First-principles data

crystal	space group	system	experimental value	functional	remark	result
ScRhAs(10-10)	P-62m	11.4-Å-thick slab	-	r2SCAN meta-GGA	-	workfunction 3.5 eV
tetragonal magnesium orthotitanate	-	Ga_{Ti} center, 1 out of 4	-	mBJ	-	total spin moment per cell 1 μ_B; max. atomic spin moment ms 0.451 μ_B
Ta4NbMo2C7	Cm	-	-	rev-vdW-DF2	-	D(E) averaged from about 0.4 eV below to about 0.4 eV above EF 0.402 states/eV per atom
Ca2IrPt3Si4	P-4m2	neutral V_{Si} center (site 2 of 3), simulation box of 30 atoms	-	HISS	-	D(E) averaged from about 0.4 eV below to about 0.4 eV above EF 0.292 states/eV per atom
Au2AgZn(11-20)	R-3m	8.6-Å-thick slab	-	DFT-LDA	doubtful	D(E) averaged from about 0.2 eV below to about 0.2 eV above EF 0.249 states/eV per atom
L12 NbRu3	Pm-3m	-	NbRu3 (phase not stated): band gap = 0 eV (a metal, no gap)	HSE06 hybrid DFT	-	calculated band gap Eg 0.0 eV
wolframite-type MgWO4	P2/c	Cd substituting for W, 1 in 4	-	r²SCAN+rVV10	-	total spin moment per cell 4 μ_B; max. atomic spin moment ms 0.938 μ_B
Hf4C2AsS	P-6m2	(11-20) surface, 8.4 Å film	-	BEEF-vdW	-	D(E) averaged from about 0.2 eV below to about 0.2 eV above EF 0.474 states/eV per atom
Nb3In	Pm-3n	Ga_{Nb} center, 1 out of 24	-	GGA-PBEsol	doubtful	substitution energy -0.4 eV
V3N2	R-3c	neutral Vac_{V} center, simulation box of 40 atoms	-	GGA-PBEsol	-	D(E) averaged from about 0.4 eV below to about 0.4 eV above EF 0.610 states/eV per atom
Mg3Cd3S2Se4	P3m1	neutral Se_{S} center (next to 4 Mg), 36-atom host supercell, chemical potentials taken from the elemental phases	-	rMS-RPBEl	doubtful: it includes the strain energy of another functional's geometry	formation enthalpy 0.3 eV
LaScAgGa	F-43m	-	-	TM	-	D(E) averaged from about 0.2 eV below to about 0.2 eV above EF 0.989 states/eV per atom; mean Fermi speed 2.135 10⁵ m/s